With r²SCAN+rVV10, we obtain for riotintoite (Al(SO4)(OH)·3H2O) a ⟨V_Bader⟩(Al) of 3.1 Å3, a ⟨V_Bader⟩(H) of 1.5 Å3, a ⟨V_Bader⟩(S) of 3.5 Å3 and a ⟨V_Bader⟩(O) of 15.5 Å3.

With DFT-r2SCAN, we obtain for Ba3Lu2O5S (P4/mmm, #123) an average QTAIM charge of Ba of 1.51 e, an average QTAIM charge of Lu of 2.11 e, an average QTAIM charge of O of -1.45 e and an average QTAIM charge of S of -1.49 e.

With DFT-r2SCAN, we obtain for BaAgCd2 (Cmcm) a ⟨V_Bader⟩(Ba) of 28.6 Å3, a ⟨V_Bader⟩(Ag) of 25.0 Å3 and a ⟨V_Bader⟩(Cd) of 28.3 Å3.

With r²SCAN+U, we obtain for MnSnF6 (R-3, #148) a highest spin moment in any atom-centred sphere of 4.28 μ_B.